First-principles data

According to HSE, Ga2Ca3O6 [P21, No. 4] has a calculated least direct gap of 4.76 eV, a density of 3.50 g/cm³ and an energy above competing phases of 90 meV/atom.
Experimentally, TlI (Pm-3m) has a density of 7.45 g/cm³ (red cubic). Experimentally, TlI (Cmcm) has a band gap of 2.79 eV and a band gap of 2.8 eV. At the PBE0 level, CsCl-type thallium(I) iodide shows a calculated least direct gap of 3.26 eV, a calculated band gap with spin-orbit coupling of 2.07 eV, a density of 7.13 g/cm³ and an energy above competing phases of 41 meV/atom.
Experiment gives SnS2 (CdI2 type, P-3m1) a smallest direct gap of 2.88 eV (single crystal, forbidden direct transitions, optical absorption). According to HSE, SnS2 [Fd-3m] has a calculated least direct gap of 2.20 eV.
Experimentally, BaO2 (I4/mmm) has a density of 5.43 g/cm³ (tetragonal). According to r2SCAN0, tetragonal BaO2 [I4/mmm] has a calculated least direct gap of 4.74 eV, a density of 5.73 g/cm³ and an energy above competing phases of -230 meV/atom.